Computed values

r2SCAN+rVV10 predicts that H2O adsorbed on a full inhibitor layer of butanethiol (bound by BuSH → C4H9S* + ½ H2; 5.7 per nm²) on Ru(0001) (clean surface) (supercell area of 1.57 nm²) has a shortest distance from the molecule's H to the surface's S of 2.30 Å and a Bader charge of the adsorbate of -0.07 e.